DFT results

Q: What does LDA give for ZnAl2GeO6 (space group P-6m2)?
A: The volume per atom is 10.0 A^3/atom.

Task: estimate the r2SCAN-L result for InZn$_2$P$_2$ (space group I4/mmm, tetragonal).
Answer: volume per atom 20.1 A^3/atom